First-principles data

Q: What does rev-vdW-DF2 give for an ordered monolayer of the sulfonic acid C12H26O3S (R-SO3H → RSO3* + ½ H2, R = dodecyl) on Cu(100) (clean surface) (5.26 molecules per nm², 2 per cell) (remark: this kind of calculation missed its lab check; such changes were mostly too negative)?
A: The WF shift vs. uncoated substrate is -0.59 eV.

Q: What does r2SCAN ΔSCF give for beryllium replacing gallium adjacent to silicon replacing indium in CuAu-I ordered GaInAs₂ (P-4m2, tetragonal) (In and Ga in alternate (001) planes (the real alloy is mostly random), charge 0, atom: Be with 4 As at 2.29 to 2.41 Å, part of the defect) (remark: such values missed their lab check, which had only other elements; one k-point can split like atoms by about 0.3 eV)?
A: The Be 1s core-level binding energy shift relative to substitutional Be on the Ga site in charge state -1 is 0.33 eV.

Q: What does PBEsol give for interfacial diffusion of Mg along the Ti-terminated Rh(111)–TiN(111) coincidence boundary (matched at 16:13 surface cells, rotated by 13.9°, TiN strained by -0.4% and -0.4%) (remark: the same calculation in r2SCAN missed its lab check; an idealized interface; metastable, as the host can rebuild around the defect)?
A: The Arrhenius activation energy for diffusion along [-101], including any point-defect formation term is 3.54 eV, the Arrhenius activation energy for diffusion along [1-21], including any point-defect formation term is 3.54 eV, the activation energy difference relative to bulk diffusion, along the easiest direction is -0.39 eV and the Qgb − Qv + E_seg (minimum over directions, E_seg < 0 for segregation) is -0.54 eV.

Q: What does harmonic transition-state theory on RPBE//rev-vdW-DF2 give for the decomposition CH₃NCH₂* → CH₃N* + CH₂* on θ-CuAl₂(101) with Al/Cu termination?
A: The log10 of the rate constant of the forward reaction in s⁻¹ at 200 °C is -1.6, the log10 of the rate constant of the forward reaction in s⁻¹ at 300 °C is 1.1, the log10 of the rate constant of the forward reaction in s⁻¹ at 400 °C is 3.0, the log10 kb (s⁻¹ per site, unit coverages) at 300 °C is -2.7 and the log10 of the reactive sticking coefficient at 300 °C is -11.4.

Task: estimate the PBEsol on r2SCAN+rVV10 geometries result for an unsupported 6-cation-layer HfO₂ (001) slab cleaved from the monoclinic P21/c phase (2×1 cell, bare, doped with 2 In for Hf and 1 O vacancy per 53 Å² cell, dopants in the second cation layer) (remark: the same calculation in r2SCAN+rVV10 missed its lab check).
Answer: ΔE_seg(In) relative to the middle of the film, < 0 if favorable -0.124 eV per In

Task: estimate the RPBE//rev-vdW-DF2 result for the reaction HfH(cyclo[CCHCHCHCH])(NH)Cl* → HfH(NH)Cl* + cyclo[CCHCHCHCH]* on Hf/N-terminated HfN(100) (remark: the saddle has no imaginary mode on a rigid slab; an earlier saddle may be higher).
Answer: forward activation barrier from the adsorbed reactant 1.15 eV

Task: estimate the r²SCAN result for O replacing N at the Σ5 [001] tilt boundary with symmetric (210) boundary planes in NaCl-structure TiN (substituting on the most compressed N site, one solute atom per 0.80 nm²) (remark: not checked against measurements).
Answer: E_seg vs. substitutional solute in bulk TiN (E_seg < 0: segregation favored) 0.19 eV

Q: What does r²SCAN give for an O atom (bonded to 2 Ga and 1 Zn; 3.51 Å from the defect) at interstitial H (charge -1; as a hydroxyl; nearest metals Ga at 2.5 Å, Ga at 2.5 Å, Ga at 2.6 Å, Ga at 3.0 Å and Ga at 3.1 Å) in amorphous Ga-Zn-O with Ga:Zn = 2:1 (remark: such values missed their lab check; a learned potential made the glass; metals trap two of the electrons; includes a lasting rearrangement of the glass)?
A: The C_Q (e²qQ/h) of ¹⁷O is 5.92 MHz and the EFG asymmetry parameter η is 0.26.

Task: estimate the HSE06 on r2SCAN geometries result for interstitial Ir in amorphous Ta₃N₅ (charge +3, Fermi level at mid-gap, mean over cells' lowest sites) (remark: not checked against measurements; a learned potential made the glass).
Answer: solution energy (atomic Ir reference) -7.07 eV

Q: What does DD-r2SCAN + one-dimensional multiphonon theory with HSE06 coupling give for carbon replacing oxygen adjacent to an oxygen vacancy in monoclinic HfO₂ (P2₁/c, monoclinic) (on the O site with 3 Hf neighbours at a mean 2.08 Å and the O site with 3 Hf neighbours at a mean 2.08 Å, net spin 1 μB at charge +3 and 0 μB at charge +2, in a metastable form at charge +2) (remark: it has rearranged away from the named sites; one charge is never the lowest (negative U); other routes probably dominate; depends on where the coupling is taken; such values missed their lab check badly, and real capture can be far faster)?
A: The direct non-radiative multiphonon capture cross-section for electrons at 300 K, defect initially in charge state +3 is 2.8e-24 cm².

Q: What does PBE0-D3(BJ)//ωB97X-D3(BJ) give for the gas-phase reaction Mo(N(CH3)2)4 + cyclo[NHSiH2NHSiH2] → Mo(NHSiH2NHSiH2N(CH3)2)(N(CH3)2)3 (second reactant: a molecular model of a silazane ring of two Si; surface modeled: silicon nitride) (remark: not checked against measurements; a structure keeps a stray imaginary mode; part of the path wasn't followed, so the barrier may be higher; one step's saddle wasn't found in DFT)?
A: The enthalpy of the singlet transition state for step 1 of 2 relative to the separated reactants at 298 K is -4.8 kJ/mol.

Q: What does LAK on r2SCAN geometries give for a Ga atom (bonded to 5 O at 1.82 to 2.18 Å) in amorphous mixed oxide of indium, gallium and zinc in the atomic proportions 3:2:1 (defect-free, quenched sample 7) (remark: such values missed their lab check; a learned potential made the glass)?
A: The ⁷¹Ga C_Q is -23.1 MHz.

Task: estimate the DD-PBE0 on HSE06 geometries result for substitutional boron adjacent to substitutional selenium in Si (charge 0, spin 1/2, about Cs symmetry, nucleus: Se with 1 B at 2.38 Å and 3 Si at 2.51 to 2.54 Å, part of the defect, 2.53 Å from the atom with the most spin) (remark: probably depends on the cell's size).
Answer: Voronoi spin population of the atom 0.028 electrons

Task: estimate the rev-vdW-DF2//r2SCAN+rVV10 result for the reaction O-GaEt2* → O-Ga(CH2CH2)* + C2H6 (hydrogen transfer between ligands; following O-H* + GaEt3 → O-GaEt2* + C2H6; the grafted Ga is bonded to one O and one OH of the surface) on α-cristobalite SiO2(101) with 4.9 single silanols per nm² (1.63 nm² cell) (remark: not checked against measurements).
Answer: E_rxn to fully separated products 2.32 eV

Task: estimate the r2SCAN with semicore states result for an O atom (bonded to 2 In and 2 Ga at 1.96 to 2.26 Å) in amorphous In-Ga-O with In:Ga = 1:2 (defect-free, quenched sample 3) (remark: such values missed their lab check; a learned potential made the glass).
Answer: C_Q (e²qQ/h) of ¹⁷O 3.97 MHz

Task: estimate the DD-PBE0 on HSE06 geometries result for molybdenum replacing gallium in GaN (charge +2, spin 1/2, about Cs symmetry, nucleus: Mo with 4 N at 1.90 to 1.93 Å, part of the defect and with the most spin) (remark: transition-metal guests' couplings missed their lab check; the orbital term is left out, and may be large).
Answer: ⁹⁵Mo Fermi-contact hyperfine constant 66.4 MHz and molybdenum-95 axial hyperfine coupling b (A∥ = a + 2b) 29.8 MHz

Task: estimate the LDA + Kubo-Greenwood on PBEsol geometries result for a random distribution of Mo on the Ti sublattice of TiSi₂ (Fddd, orthorhombic) (6.2 per 100 lattice sites, or 19% of the Ti sites, atoms at rest, averaged over directions) (remark: the extrapolation to zero broadening is over 20% unsure).
Answer: residual resistivity ρ0 48.7 μΩ cm and specific residual resistivity of the defects ρ0/c 7.9 μΩ cm per % of sites

Q: What does rev-vdW-DF2 with HSE06 band edges give for platinum in an interstitial position in As₂Se₃ (C2/m, monoclinic) (with the pure elements as reservoirs) (remark: a lower state may be missing; not checked against measurements)?
A: The E_form (EF at midgap) is 0.93 eV and the thermodynamically stable charge state at EF = E_VBM + Eg/2 is -2 e.

Task: estimate the LAK on r2SCAN geometries result for an O atom (bonded to 2 In and 2 Zn; 2.65 Å from the defect) at an O vacancy holding one H (charge +1; as H on metal; the missing O was bonded to 1 In and 3 Zn; nearest metals Zn at 1.7 Å, Zn at 2.2 Å, In at 2.2 Å, Zn at 2.5 Å and Zn at 3.2 Å) in amorphous In-Zn-O with In:Zn = 1:3 (remark: such values missed their lab check; a learned potential made the glass).
Answer: C_Q (e²qQ/h) of ¹⁷O 1.44 MHz

Task: estimate the r2SCAN+rVV10//rev-vdW-DF2 result for CCHCHCCO/Pt(111) (remark: the same calculation in rev-vdW-DF2 missed its lab check).
Answer: energy of formation from CH₄(g), H₂O(g) and H₂(g) 6.48 eV

Q: What does ωB97M-V/SMD//B3LYP-D4 give for the aqueous scission of the silicon–oxygen bond in Si(OH)F₂-OSiH₃ (a molecular model for SiO₂) by H₃PO₄ in the presence of H₃O⁺ (3 further explicit waters, etchant at 1 mol/L, its parts already together, associative path) (remark: this method missed its lab check; the change with temperature is unreliable)?
A: The Gibbs free energy barrier at 80 °C (largest rise from the reactants or any preceding minimum) is 75.6 kJ/mol, the log10 of the Eyring rate constant per bond (s⁻¹) at 80 °C and 1 M preassociated etchant is 1.7, the Gibbs free energy barrier at 160 °C (largest rise from the reactants or any preceding minimum) is 92.5 kJ/mol and the log10 of the Eyring rate constant per bond (s⁻¹) at 160 °C and 1 M preassociated etchant is 1.8.

Task: estimate the PBEsol on HSE06 geometries result for silicon replacing lanthanum adjacent to yttrium replacing lanthanum in A-type La₂O₃ (charge 0, spin 1/2, about Cs symmetry, nucleus: La with 7 O at 2.35 to 2.76 Å, 3.98 Å from the atom with the most spin, mean of 2 alike) (remark: this charge is never the stable one).
Answer: Voronoi spin population of the atom 0.009 electrons

Task: estimate the r2SCAN+rVV10 result for ZB GaN containing 4.17% zinc and 4.17% tin (cation basis) (stress-free, one quasi-random Ga44Zn2Sn2N48 cell).
Answer: effective coordination number of nitrogen 4.0 and average bond distance of N to its bonded neighbors 1.952 Å

Q: What does r2SCAN+rVV10 give for a surface Pd atom (bonded to H and 9 Pd, and to Si of the adsorbate; 0.1 Å above the adsorbate-free surface's top heavy atom; one of 3 alike) beside reacted SiH3(NiPr2) (split into C6H14NSi (on Pd) and 3 × H (on Pd)) on adsorbate-free Pd (111) facet (coverage 0.95 per nm²) (remark: other products may be lower)?
A: The bonded Pd–H distance is 1.84 Å, the Pd-Pd bond length (min) is 2.74 Å, the Pd-Pd bond length (max) is 2.83 Å and the bond length between surface Pd and adsorbate Si is 2.25 Å.